DFT results

Crystal, Symmetry, System, Method, Remark, Result
ordered Mg0.5Zn1.5Hf, P4/mmm, "(101)-oriented surface, HfZn-terminated, with HfZn beneath", r²SCAN, -, work function 4.10 eV
Sr2TaN3, C2/c, Ti replacing Ta, r2SCAN with HSE06 band edges, -, (+3/+2) CTL above the VBM 0.36 eV; (+3/+2) CTL below the CBM 3.15 eV; (0/−1) CTL above the VBM 0.75 eV; (0/−1) CTL below the CBM 2.76 eV
Nb2PdSe2S4, C2/m, -, r2SCAN+rVV10, -, area-normalized exfoliation energy 23.0 meV/Å²; E_exfoliation 78 meV/atom; single-layer electronic density of states at the Fermi energy 0.16 per eV per atom; band overlap energy of an isolated layer 0.58 eV; single-layer work function Φ 5.49 eV
KBiS2, R-3m, Sn on Bi's site, r2SCAN+rVV10 with HSE06 band edges, -, unpaired-electron count n_unp at a net charge of +1 0.00; unpaired-electron count n_unp at a net charge of 0 1; unpaired-electron count n_unp at a net charge of -1 0.00
C10H13O11Pr, P-1, "(100)-oriented surface, terminated by H (out of CH2O2), with H (out of 3 H), 2 O, half a plane of O, 2 H (out of 3 H), H, CHO2 (out of CH2O2) and O beneath, from the bulk band edges", HSE06, 4f levels left out, electron affinity 3.21 eV
ZnSiAsP, I212121, "(001)-oriented surface, terminated by half a plane of As, with ZnSi beneath, from the bulk band edges", HSE06, -, ionization energy 5.86 eV
Ru2PdGa3, Cmmm, "(010) surface, ending in Ga over Ru", r²SCAN, -, surface formation energy 1.72 J/m²
PbCl2-type europium(II) chloride, -, "(100)-oriented surface, Cl-terminated, with Cl beneath, from the bulk band edges", r2SCAN+rVV10, -, electron affinity 3.40 eV